{"compound": "NbAs", "space_group": "#109", "system": "isolated 0.68 nm thick (112) slab, 6-atomic-layer slab with inequivalent surfaces, ordered O overlayer adsorbed on the Nb-terminated top at a coverage of 3.2 atoms nm⁻², current in the [1-10] direction at 300 K", "method": "r2SCAN", "remark": "not checked against measurements; magnetic here, unlike the bulk, perhaps spuriously; functionals differ widely on its moments; very sensitive to the Fermi level; for the clean film: gapped, so only thermal carriers conduct and the value is very unsure", "G_bal/G_bal,clean along the same crystal direction": 1.29}